Cl-passivated Si(100)-2×1 with each dimer atom bonded to one Cl, reaction Cl* + SiH3Cl → H* + SiH2Cl2, lateral cell area: 1.18 nm² by r2SCAN+rVV10 → H–Si bond length of the newly formed bond in the product 1.49 Å
otherwise bare Si0.5Ge0.5(001)-2×1 surface, biaxially strained by −2.0% to match the in-plane lattice of Si, reaction SiH2CH3* → SiH(CH3)* + H* (decomposition of an adsorbed fragment; the group's H moves to a surface Si atom that is three or more bonds from its site, and its Si atom bonds to a surface Ge atom that is two bonds from its site) at the two atoms of one dimer (Si-SiH2CH3 and Si-H), 2.36 nm² slab cell by r2SCAN+rVV10 (remark: a state with two lone dangling bonds may have a lower, spin-polarized form; one random arrangement of the alloy) → length of the newly formed H-Si bond in the product 1.49 Å, length of the newly formed Si-Ge bond in the product 2.48 Å
amorphous SiO2 with 4.1 OH per nm², reaction C4H10O3P* + H2 → BuPO3H2 + H* at a full inhibitor layer of butylphosphonic acid (bound by BuPO3H2 + OH* → PC4H10O3* + H2O; 3.4 per nm²), 1.45 nm² cell by r2SCAN+rVV10 (remark: one patch of a glass that a learned potential made; the slab has a lower form) → H–Si bond length of the newly formed bond in the product 1.46 Å
otherwise H-covered (0001) surface of 4H-SiC, reaction PH2* → PH* + H* (decomposition of an adsorbed fragment; the group's H moves to a surface Si atom that is two bonds from its site) at two neighbouring top atoms (Si-PH2 and bare Si), 0.98 nm² slab cell by r2SCAN+rVV10 → length of the newly formed H-Si bond in the product 1.49 Å
NH2/NH-terminated amorphous Si3N4 (4.3 NH2/nm², 4.3 NH/nm²), reaction C2F3O2* + H2 → CF3COOH + H* at a full inhibitor layer of CF3COOH (bound by CF3COOH + NH2* → C2O2F3* + NH3; 3.4 per nm²), lateral cell area: 1.16 nm² by r2SCAN+rVV10 (remark: its edge-sharing tetrahedra may be unusually reactive; one patch of a glass that a learned potential made; the slab has a lower form) → H–Si bond length of the newly formed bond in the product 1.47 Å